Formula	Space group	System	Theory	Remark	Highest zone-center phonon frequency [cm-1]
rock-salt hafnium nitride	Fm-3m	-	vdW-DF-cx	without LO-TO splitting	513
WS2 (tungsten disulfide)	-	sheet, +2% uniaxial strain in its plane, at right angles to a shortest lattice vector, other dimensions held	MACE-MPA-0+D3(BJ) (machine-learned potential)	without LO-TO splitting	423